Cd6ZnSe3Te4 (No. 8), substitutional Sb on the Te site (site 3 of 4), 25% Sb doping
functional: GGA-PBEsol
calculated gap between the highest occupied and lowest unoccupied levels: 0.000 eV

ordered W0.375Mo0.625 (No. 229), neutral vacancy on the Mo sublattice (next to 2 Mo and 6 W), cell size N_atoms = 32
functional: r²SCAN
electronic DOS in a window of about ±0.4 eV centered on the Fermi energy: 0.501 states/eV per atom

V5RhPt4 (No. 123)
functional: HSE
electronic DOS in a window of about ±0.4 eV centered on the Fermi energy: 0.544 states/eV per atom

RhPt3 (I4/mmm), (100) surface, 7.8 Å film
functional: r²SCAN+SOC
electronic DOS in a window of about ±0.2 eV centered on the Fermi energy: 1.486 states/eV per atom